1. SnHgS2 in P-1, (010) surface, 10.4 Å film: PBEsol surface energy 0.47 J/m2
2. (110) MgZrPtPd surface in F-43m, #216, 13.7 Å thick film: PET-OMAD-S (machine-learned potential) surface energy 1.35 J/m2
3. (001) BaMgO2 surface in Pnma, #62, 18.0 Å thick film: vdW-DF (remark: doubtful: it includes the strain energy of another functional's geometry) surface energy 1.14 J/m2
4. (11-20) SrAuAs surface in P-6m2, #187, 8.8 Å thick film: MACE-MPA-0 (machine-learned potential) surface energy 0.72 J/m2